Calculated properties

- TiLaAs2 (#166): DFT (r2SCAN) imaginary part of the interband dielectric function at 3 eV 12, imaginary part of the interband dielectric function at 5 eV 9.9
- AuRhZr2 (#38): DFT (r2SCAN) imaginary part of the interband dielectric function at 3 eV 15, imaginary part of the interband dielectric function at 5 eV 8.7